Al9Nb2Ti (P-3m1) by HSE06 (remark: doubtful: it includes the strain energy of another functional's geometry) -> ΔE_mix vs. Pm-3m TiAl3 and Pm-3m NbAl3 -5.237 meV atom⁻¹